Simulation summary

Formula	Space group	System	Functional	Remark	Result
TaCuO3	R-3	holes in the valence band	HSE06 + SOC	The holes are so heavy that they may hop rather than move in bands, which the calculation assumes	thermopower at 900 K for a doping level of 1e+18 cm⁻³ 920 uV/K; thermopower at 900 K for a doping level of 1e+19 cm⁻³ 722 uV/K; thermopower at 900 K for a doping level of 1e+20 cm⁻³ 523 uV/K; thermopower at 900 K for a doping level of 1e+21 cm⁻³ 324 uV/K
cubic pyrochlore cadmium pyroniobate	-	-	r2SCAN	has imaginary modes	optical dielectric constant 5.84; refractive index 2.42; birefringence magnitude 0.000; electronic zero-frequency reflectivity R(0) 0.172; α_e 20.6 Å³ per formula unit; max. polar LO freq. 750 1/cm
celsian (barium aluminosilicate)	-	T = 600 K	r2SCAN	-	lattice thermal conductivity along the a axis within a single 100 nm grain 1.6 W/(m K); lattice thermal conductivity κ_L of an individual 100 nm crystallite along the b axis 1.3 W/(m K); lattice thermal conductivity along the c axis within a single 100 nm grain 1.4 W/(m K)
VP2S6	P1	-	r2SCAN+rVV10 and HSE06	-	static ε_r 16
AIS	R-3m	-	r2SCAN + SOC	The undoped crystal's own electrons and holes change the coefficient by 10 μV/K or more up to 10¹⁹ per cm³ at 600 K and up to 10²⁰ at 900 K, and the second set's often at heavier doping and lower temperature too. Those values, of which some even have their sign reversed, hang on the gap, and on giving electrons and holes the same relaxation time. r2SCAN usually makes a gap too narrow. HSE06 gives these bands a gap of 0.90 eV	Seebeck tensor component S_aa at 300 K without doping -171 uV/K; Seebeck tensor component S_aa at 600 K without doping -89 uV/K; Seebeck tensor component S_aa at 900 K without doping -57 uV/K; intrinsic c-axis thermopower at 300 K 195 uV/K; intrinsic c-axis thermopower at 600 K 115 uV/K; intrinsic c-axis thermopower at 900 K 86 uV/K
molybdenum(VI) oxide	Pna21	T = 300 K	r2SCAN	-	phonon thermal conductivity 4.8 W/(m K); isotopically pure κ_ph 4.8 W/(m K); polycrystalline lattice thermal conductivity (100 nm grain size) 4.2 W/(m K); phononic thermal diffusivity 2.2 mm²/s; C_V per unit volume 2.22 MJ/(m³ K); specific-heat-weighted anharmonic phonon linewidth in percent of frequency 2.3
CaSr2TeO6	R-3	-	r2SCAN	without LO-TO splitting	highest Γ-point phonon frequency 746 1/cm
Cs3Rh2F9	P63/mmc	at 300 K	r2SCAN	-	cubic anharmonic force as a percentage of the harmonic force at classical thermal displacements 22; percentage share of four-phonon interactions in the scattering of heat-conducting phonons 25; coherence contribution to lattice thermal conductivity in percent 27
ZnZrNb2O8	P2	-	r2SCAN	-	second-order elastic constant C11 278 GPa; second-order elastic constant C12 131 GPa; second-order elastic constant C13 149 GPa; second-order elastic constant C22 210 GPa; second-order elastic constant C23 98.6 GPa; second-order elastic constant C33 290 GPa
BiGa2AlB4O12	C2	T = 300 K	r2SCAN	-	heat-carrier mean free path (median) 20 nm; v_median of heat-carrying phonons 2.7 km s⁻¹; median lifetime of the phonons responsible for heat conduction 9.6 ps
β-disodium disulfide	-	-	r2SCAN + SOC	-	Seebeck tensor component S_aa at 900 K without doping -476 uV/K; intrinsic c-axis thermopower at 900 K -442 uV/K
anti-CdI2-type Ti2O	P-3m1	-	r2SCAN	-	a-axis CTE at 300 K 7.5 ppm/K; axial thermal expansivity (1/b)(db/dT) at 300 K 7.5 ppm/K; axial thermal expansivity α_c at 300 K 8.2 ppm/K
CuNbP2O8	P21/m	T = 600 K	r2SCAN	-	lattice thermal conductivity along the a axis within a single 100 nm grain 1.5 W/(m K); lattice thermal conductivity κ_L of an individual 100 nm crystallite along the b axis 1.9 W/(m K); lattice thermal conductivity along the c axis within a single 100 nm grain 1.5 W/(m K)
Rh3YB2	P6/mmm	-	r2SCAN	-	percentage change in lattice constant a for a volume change of 1% 0.31; percent expansion of the c axis for 1% volume expansion 0.37
spinel MgY2S4	-	T = 300 K	r2SCAN	-	heat-carrier mean free path (median) 100 nm; v_median of heat-carrying phonons 2.7 km s⁻¹; median lifetime of the phonons responsible for heat conduction 41 ps
GaMnLa3Se7	P63	T = 300 K	r2SCAN+rVV10	-	lattice thermal conductivity along the a axis within a single 100 nm grain 0.74 W/(m K); lattice thermal conductivity κ_L of an individual 100 nm crystallite along the b axis 0.74 W/(m K); lattice thermal conductivity along the c axis within a single 100 nm grain 1.2 W/(m K)
D022 Ni3Nb	-	-	r2SCAN	-	vibrational Helmholtz free energy at 50 K 36 meV/atom; vibrational Helmholtz free energy at 100 K 33 meV/atom; vibrational Helmholtz free energy at 200 K 19 meV/atom; vibrational Helmholtz free energy at 298 K -6 meV/atom; vibrational Helmholtz free energy at 600 K -124 meV/atom; vibrational Helmholtz free energy at 1000 K -341 meV/atom
IrEuKH6	F-43m	-	r2SCAN	-	rms atomic displacement of potassium per Cartesian direction at 0 K 0.055 Å; rms atomic displacement of europium per Cartesian direction at 0 K 0.039 Å; rms atomic displacement of iridium per Cartesian direction at 0 K 0.033 Å; rms atomic displacement of hydrogen per Cartesian direction at 0 K 0.140 Å
HgCu2SiS4	I-42m	-	r2SCAN	-	strongest IR peak position 471 1/cm; integrated IR intensity (strongest peak) 1449 km/mol; sum of IR intensities 2589 km/mol; max. polar LO freq. 521 1/cm
Sr2GdBiO6	P21/c	-	r2SCAN	-	rms atomic displacement of strontium per Cartesian direction at 298 K 0.089 Å; rms atomic displacement of gadolinium per Cartesian direction at 298 K 0.066 Å; rms atomic displacement of bismuth per Cartesian direction at 298 K 0.057 Å; rms atomic displacement of oxygen per Cartesian direction at 298 K 0.096 Å
In2Se5	I4/m	-	r2SCAN+rVV10	-	high-frequency edge of the phonon DOS 246 1/cm; average phonon frequency ⟨ω⟩ 130 1/cm; Θ_D from the first moment of the phonon DOS 249 K; largest gap in the phonon spectrum 0 1/cm; ZPE 24.1 meV/atom; c_v at 298 K 0.269 kJ/(kg K)
TaInSr2O6	Fm-3m	mobile electrons	r2SCAN + SOC	-	thermopower at 600 K for a doping level of 1e+18 cm⁻³ -813 uV/K; thermopower at 600 K for a doping level of 1e+19 cm⁻³ -615 uV/K; thermopower at 600 K for a doping level of 1e+20 cm⁻³ -417 uV/K; thermopower at 600 K for a doping level of 1e+21 cm⁻³ -228 uV/K
YZn3P3	P63/mmc	-	r2SCAN	has imaginary modes; without LO-TO splitting	highest Γ-point phonon frequency 358 1/cm
Ni5O8	R-3m	at 300 K	r2SCAN+U	-	cutoff frequency for 50% of the phonon heat transport in 100 nm grains 136 1/cm; cutoff frequency for 90% of the phonon heat transport in 100 nm grains 350 1/cm